DFT results

[r2SCAN-D4//ωB97X-D3(BJ)] gas-phase dissociative ionization e⁻ + Ir(hfac) → Ir⁺ + hfac + 2 e⁻, hfac: hexafluoroacetylacetonato (remark: not checked against measurements; includes a large, rough spin-orbit shift; a ground state's spin is unsure): thermochemical threshold energy at 0 K = 12.59 eV